With LAK, we obtain for ScSbS (space group P4/nmm, no. 129) (fixed ScAsS cell) (remark: doubtful: the k-mesh, or the interpolation on it, may be too coarse) an electronic DOS in a window of about ±0.2 eV centered on the Fermi energy of 0.065 states/eV per atom.
With r2SCAN-L, we obtain for MgNi₂TaO₆ (space group R3, no. 146) an electronic DOS in a window of about ±0.2 eV centered on the Fermi energy of 0.226 states/eV per atom, a spin polarisation in the vicinity of the Fermi level of 100 % and a maximum local spin moment of 1.254 μ_B.
With HSE06, we obtain for Cd₂LaRh (space group Cmcm, no. 63) an electronic DOS in a window of about ±0.2 eV centered on the Fermi energy of 0.414 states/eV per atom.
Calculations on ε-dititanium nitride (-4.5% [001] uniaxial strain) with WC yield an electronic DOS in a window of about ±0.2 eV centered on the Fermi energy of 0.487 states/eV per atom.
Calculations on CdIr₂Ga₂ (space group P4/mbm, no. 127) (fixed MgIr₂Ga₂ cell) with WC yield an electronic DOS in a window of about ±0.2 eV centered on the Fermi energy of 0.256 states/eV per atom.
Calculations on LuGa₂Al₂ (space group I4/mmm, no. 139) with WC yield an electronic DOS in a window of about ±0.2 eV centered on the Fermi energy of 0.389 states/eV per atom.
With LDA+SOC, we obtain for diiron silicide (space group P3̄m1, no. 164) (+1.6% axial strain along [0001] at fixed cross-section) an electronic DOS in a window of about ±0.2 eV centered on the Fermi energy of 0.707 states/eV per atom, a maximum local spin moment of 2.417 μ_B and a max. abs. orbital moment on a single atom of 0.050 μ_B.
Calculations on Pt₇Pd (space group Fm3̄m, no. 225) (biaxially strained by +0.75% in the (001) plane) with LDA yield an electronic DOS in a window of about ±0.2 eV centered on the Fermi energy of 1.919 states/eV per atom.
With TM, we obtain for AgAu₂InSb₂ (space group P4̄m2, no. 115) an electronic DOS in a window of about ±0.2 eV centered on the Fermi energy of 0.326 states/eV per atom.
Calculations on Ti₃SnN (space group Cmcm, no. 63) with N12 yield an electronic DOS in a window of about ±0.2 eV centered on the Fermi energy of 0.627 states/eV per atom.
With r2SCAN, we obtain for niobium(IV) oxide (space group I4₁/amd, no. 141) (biaxially strained by -1.5% in the (001) plane) an electronic DOS in a window of about ±0.2 eV centered on the Fermi energy of 0.215 states/eV per atom, a strain energy per atom of 13.25 meV atom⁻¹ and an average in-plane stress (σxx + σyy)/2 (tensile > 0) of -12.08 GPa.
With r2SCAN-L, we obtain for Gd₂MoO₂ (space group I4/mmm, no. 139) (+1% [001] uniaxial strain) an electronic DOS in a window of about ±0.2 eV centered on the Fermi energy of 0.448 states/eV per atom, a spin polarisation in the vicinity of the Fermi level of -65.50 % and a maximum local spin moment of 6.757 μ_B.
With r2SCAN, we obtain for La₂Pd₂AlInGa₄ (space group Pmm2, no. 25) an electronic DOS in a window of about ±0.2 eV centered on the Fermi energy of 0.434 states/eV per atom, a G_VRH of 40.16 GPa, a polycrystalline Young's modulus (Hill) of 104.5 GPa, a Hill-averaged Poisson ratio of 0.301, a longitudinal sound speed in the polycrystalline material of 4.401 km/s and a S-wave velocity of the polycrystalline material of 2.350 km/s.
Calculations on germanium(II) sulfide (space group Imma, no. 74) (pressurized to 1.5 GPa) with rev-vdW-DF2 yield an electronic DOS in a window of about ±0.2 eV centered on the Fermi energy of 0.067 states/eV per atom.
With vdW-DF-cx, we obtain for HfNiSi₃ (space group P2/m, no. 10) an electronic DOS in a window of about ±0.2 eV centered on the Fermi energy of 0.185 states/eV per atom.
With vdW-DF3-opt1, we obtain for zirconium monosulfide (space group P4/nmm, no. 129) (+2% [100] uniaxial strain) an electronic DOS in a window of about ±0.2 eV centered on the Fermi energy of 0.672 states/eV per atom, a mean carrier speed at the Fermi energy of 4.869 10⁵ m/s, a strain energy per atom of 1.732 meV atom⁻¹ and a σ_uniaxial (tensile > 0) of 1.742 GPa.
Calculations on Co₄PtNi₅ (space group C2/m, no. 12) with PBEsol yield an electronic DOS in a window of about ±0.2 eV centered on the Fermi energy of 1.122 states/eV per atom, a spin polarisation in the vicinity of the Fermi level of -70.64 % and a maximum local spin moment of 1.700 μ_B.
With LDA, we obtain for BaLaFeTaO₆ (space group I4̄, no. 82) an electronic DOS in a window of about ±0.2 eV centered on the Fermi energy of 0.412 states/eV per atom, a spin polarisation in the vicinity of the Fermi level of -100 % and a maximum local spin moment of 3.469 μ_B.
Calculations on Nb2Ti3Cu4 (space group P-3m1) (on the lattice of Nb2Ti3Mo4) with rSCAN yield an electronic DOS in a window of about ±0.2 eV centered on the Fermi energy of 1.393 states/eV per atom.
With PBEsol, we obtain for Pt4Ag3Sn (space group I4/mmm) an electronic DOS in a window of about ±0.2 eV centered on the Fermi energy of 0.344 states/eV per atom, a G_VRH of 53.84 GPa, a polycrystalline Young's modulus (Hill) of 147.5 GPa, an elastic stiffness c11 of 240.1 GPa, an elastic stiffness c12 of 153.1 GPa and an elastic stiffness c13 of 172.1 GPa.
With HSE06, we obtain for LaOs₂In₂B (space group P4/mmm, no. 123) an electronic DOS in a window of about ±0.2 eV centered on the Fermi energy of 0.192 states/eV per atom.
Calculations on CrAsSiO (space group Pmma, no. 51) with PBEsol+SOC yield an electronic DOS in a window of about ±0.2 eV centered on the Fermi energy of 0.438 states/eV per atom, a maximum local spin moment of 2.336 μ_B and a max. abs. orbital moment on a single atom of 0.012 μ_B.
With HSE06, we obtain for Rh₆IrPt (space group P4/mmm, no. 123) an electronic DOS in a window of about ±0.2 eV centered on the Fermi energy of 0.764 states/eV per atom.
Calculations on Ni₃O (space group P6₃22, no. 182) with PBEsol yield an electronic DOS in a window of about ±0.2 eV centered on the Fermi energy of 1.381 states/eV per atom, a spin polarisation in the vicinity of the Fermi level of 3.99 % and a maximum local spin moment of 0.294 μ_B.